Calculated properties

Calculations on MnGa2Al6 (space group P-62c, hexagonal) with SCAN (remark: doubtful: it includes the strain energy of another functional's geometry) yield a total energy with respect to the P-62m configuration with 0% unlike-atom pairs of 65.67 meV atom⁻¹.